First-principles data

Within r2SCAN+rVV10//rev-vdW-DF2, the reaction Hf(NH2)(Cp)* → Hf(NH2)* + (Cp)* on Hf/N-terminated HfN(100) (remark: this method puts whole depositions too far uphill) is found to have a reaction energy at infinite separation of the adsorbed species of 1.24 eV.
The complex formed by a B dopant on a Si site and a Si-on-N antisite defect in β-Si3N4 (N site with 3 Si ligands, mean bond length 1.73 Å, net spin moment 0 μB when the charge is +2 and 1 μB when it is +1) was studied in r²SCAN (remark: such values missed their lab check), where its energy released on relaxing charge state +2 from the equilibrium geometry of charge state +1 to its own equals 1.09 eV, its Huang-Rhys parameter for charge state +2, from the relaxed geometry of charge state +1 equals 25, its effective phonon energy ħΩ in charge state +2, along the +2/+1 configuration coordinate equals 38 meV, its energy released on relaxing charge state +1 from the equilibrium geometry of charge state +2 to its own equals 1.53 eV, its Huang-Rhys parameter for charge state +1, from the relaxed geometry of charge state +2 equals 33 and its effective phonon energy ħΩ in charge state +1, along the +2/+1 configuration coordinate equals 42 meV.